{"compound": "amorphous InGaZnO4", "system": "In atom (bonded to 5 O; 3.91 Å from the defect) at an O vacancy holding two H (charge +2; as one H on metal and a hydroxyl; the missing O was bonded to 1 In, 1 Ga and 1 Zn; nearest metals Zn at 1.9 Å, Ga at 2.0 Å, In at 2.5 Å, Ga at 2.7 Å and Ga at 3.1 Å)", "method": "r²SCAN", "remark": "such values missed their lab check, which had only other elements; a learned potential made the glass", "quadrupole coupling C_Q of ¹¹⁵In [MHz]": 267, "field-gradient asymmetry η": 0.22}